Simulation summary

Q: What does HSE06 on r2SCAN geometries give for an In atom (bonded to 5 O; to 6 O without the defect; 2.62 Å from the defect) at interstitial H (charge +1; as a hydroxyl; nearest metals Ga at 2.5 Å, In at 2.6 Å, In at 2.7 Å, In at 2.9 Å and Ga at 2.9 Å) in glassy InGaZnO4 (remark: such values missed their lab check, which had only other elements; a learned potential made the glass; includes a lasting rearrangement of the glass)?
A: The ¹¹⁵In NMR quadrupolar coupling parameter C_Q is 364 MHz.

Task: estimate the RPBE//rev-vdW-DF2 result for the (10-11) surface of WAl5 (P6322) (outer planes as cut: Al/Al/Al/Al at depths of 0.0/0.3/0.6/1.0 Å, number 1 by rising energy of 3 such terminations, which differ deeper down) (remark: not checked against measurements).
Answer: work function Φ 4.53 eV